Simulation summary

GGA-PBEsol run on GaAl3As2Sb2 [Pm] finished: average electron effective mass = 0.16 m_e
r²SCAN run on F6 Ta1 Tl1 [No. 166] finished: average electron effective mass = 2.35 m_e